Computed values

r2SCAN linear response predicts that LaCu2O3 [Cmmm] has a Weiss temperature from linear-response exchange parameters of -63 K and a T_N^MFA (linear response) of 110 K.